{"compound": "Cs2OsCl6", "space_group": "I4/mmm, #139", "method": "r2SCAN+rVV10", "volume [Å³/atom]": 29}
{"compound": "C11H16N2O5S", "space_group": "P-1, #2", "method": "r2SCAN+rVV10", "volume [Å³/atom]": 9}
{"compound": "TlH2I3", "space_group": "C2/c", "method": "r2SCAN+rVV10", "volume [Å³/atom]": 31}
{"compound": "YScAl2", "space_group": "Fm-3m, #225", "method": "r²SCAN", "volume [Å³/atom]": 21}